Computed values

According to MACE-MPA-0 (machine-learned potential), orthorhombic HfMoN2 (Pmmn) has a formation energy per atom of -0.93 eV/atom.
According to PBE+D3(BJ), Ti2GeO2 (I-4m2) has a formation energy per atom of -1.60 eV/atom.
At the PW91 level, Cr2MoO9 (Cmmm) shows a formation energy per atom of -1.66 eV/atom.
At the PBE+D3(BJ) level, monoclinic HfZrV2S8 (P2/m) shows a formation energy per atom of -1.25 eV/atom.
At the PBE level, rhombohedral Na3SI (R3m) shows a formation energy per atom of -1.16 eV/atom.
At the rev-vdW-DF2 level, hexagonal Ga2SbCl (P-6m2) shows a formation energy per atom of -0.26 eV/atom.
According to PBEsol, tetragonal TlCuO (P4_322) has a formation energy per atom of -0.44 eV/atom.
According to LDA, monoclinic Co3Al4 (C2/m) (remark: doubtful: it includes the strain energy of another functional's geometry) has a formation energy per atom of -0.50 eV/atom.
According to SevenNet-0 (machine-learned potential), cubic In2Os2O7 (Fd-3m) has a formation energy per atom of -1.19 eV/atom.
At the PBEsol level, cubic Ni2ZnGe (Fm-3m) shows a formation energy per atom of -0.29 eV/atom.
According to PBE, tetragonal Al3Ge2 (P4/mbm) has a formation energy per atom of 0.18 eV/atom.
According to AM05, Mn2PI (R-3m) (remark: not the ground state; doubtful: it includes the strain energy of another functional's geometry) has a formation energy per atom of -0.07 eV/atom.